bare wurtzite ZnO(10-10) surface, surface Zn atom (bonded to 2 O, and to 2 Cl of the adsorbate; 1.4 Å above the adsorbate-free surface's top heavy atom) beside the adsorbed product of the step HfCl3* → HfCl2* + Cl* (earlier: HfCl4 dissociates at its bond to Cl), adsorbate coverage of 0.75 per nm² by r2SCAN+rVV10 (remark: the product may have lower forms) -> Zn-O bond distance 2.04 Å, length of the shortest zinc–chlorine bond to the adsorbate 2.25 Å, max. Zn-Cl bond length (substrate-adsorbate) 2.27 Å
α-cristobalite SiO2(101) with 4.9 single silanols per nm², Zn atom (in C6H18HfN3OZn; bonded to O and N, and to 2 O of the surface) of the adsorbed product of the step Zn-O-H* + Hf(NMe2)4 → Zn-O-Hf(NMe2)3* + HNMe2 (earlier: ZnMe2 binds at O-H and loses Me as CH4, then H2O replaces the grafted group's Me with OH, releasing CH4), coverage 0.61 per nm² by r2SCAN+rVV10 (remark: the product may have lower forms) -> Zn-O bond distance 1.96 Å, Zn-N bond distance 2.08 Å, length of the shortest bond from zinc to surface oxygen 1.83 Å, length of the longest bond from zinc to surface oxygen 2.17 Å, height z (z = 0 at the top heavy atom of the adsorbate-free surface) 0.8 Å